First-principles data

## Ni at the Σ3 (112)[1-10] CTB in BCC Mo, 1.37 solute atoms per nm²
DFT-r2SCAN results
remark: this method missed its lab check
lowest segregation energy E_seg,min with respect to the most stable solute site in bulk Mo (negative if bound): -0.43 eV